Ta (space group Im-3m), randomly distributed W_Ta substitutional defects, concentration of 6.0 per 100 host sites; r2SCAN on PBEsol geometries; estimated relative weight of Ta states in the Fermi-level PDOS 96 %; estimated relative weight of W states in the Fermi-level PDOS 4 %
NiAl (space group Pm-3m), randomly placed Ti atoms on Al sites, 11.8 per 100 lattice sites, or 24% of the Al sites; r2SCAN on PBEsol geometries; estimated relative weight of Ni states in the Fermi-level PDOS 73 %; estimated relative weight of Al states in the Fermi-level PDOS 4 %; estimated relative weight of Ti states in the Fermi-level PDOS 23 %
Al (space group Fm-3m), randomly distributed Ta_Al substitutional defects, concentration of 2.9 per 100 host sites; r2SCAN on PBEsol geometries; estimated relative weight of Al states in the Fermi-level PDOS 75 %; estimated relative weight of Ta states in the Fermi-level PDOS 25 %
ScAl$_3$ (space group Pm$\bar{3}$m, No. 221), chlorine atoms randomly occupying aluminum lattice sites, 16% of Al sites, equivalent to 12.0 per 100 total lattice sites; r2SCAN on PBEsol geometries (remark: many defects may have changed form on relaxing); estimated relative weight of Sc states in the Fermi-level PDOS 66 %; estimated relative weight of Al states in the Fermi-level PDOS 28 %; estimated relative weight of Cl states in the Fermi-level PDOS 7 %
W (space group Im-3m), random distribution of V on the W sublattice, concentration of 6.0 per 100 host sites; r2SCAN on PBEsol geometries; estimated relative weight of W states in the Fermi-level PDOS 92 %; estimated relative weight of V states in the Fermi-level PDOS 8 %
Al2Ti (space group Cmmm), antisite disorder, long-range order parameter -0.01, where 1 is ordered and 0 random, begun with parallel moments; DFT (PBEsol) (remark: relaxed without spin); estimated relative weight of Ti states in the Fermi-level PDOS 89 %; estimated relative weight of Al states in the Fermi-level PDOS 11 %